DFT results

bare Ta(110), ordered monolayer of the thiol C6HF5S (R-SH → RS* + ½ H2, R = pentafluorophenyl), 3.72 molecules per nm², 2 per cell / r²SCAN+rVV10 on rev-vdW-DF2 geometries (remark: not checked against measurements) / substrate work function before coating: 5.01 eV
bare Al(111) substrate, ordered monolayer of the alcohol C8H18O (R-OH → RO* + ½ H2, R = octyl), packing density 3.63 molecules/nm², 1 per supercell / rev-vdW-DF2 (remark: not checked against measurements) / substrate work function before coating: 4.25 eV
bare Ir(111) substrate, ordered monolayer of the thiol C6H6S (R-SH → RS* + ½ H2, R = phenyl), packing density 3.93 molecules/nm², 2 per supercell / r²SCAN+rVV10 on rev-vdW-DF2 geometries (remark: not checked against measurements) / substrate work function before coating: 5.65 eV
bare Rh(111), ordered monolayer of the phosphonic acid C10H6F17O3P (R-PO(OH)2 → RPO3* + H2, R = 1H,1H,2H,2H-perfluorodecyl), 3.22 molecules per nm², 2 per cell / optB88-vdW on rev-vdW-DF2 geometries (remark: not checked against measurements; noisy by about 0.05 eV) / substrate work function before coating: 5.46 eV
pristine RuO2(110), ordered monolayer of the phosphonic acid C8H19O3P (R-PO(OH)2 → RPO3H* + H*, R = octyl, H* on a surface anion), packing density 3.4 molecules/nm², 2 per supercell / rev-vdW-DF2 (remark: not checked against measurements; r2SCAN+rVV10's magnetism here may be an artefact) / substrate work function before coating: 5.68 eV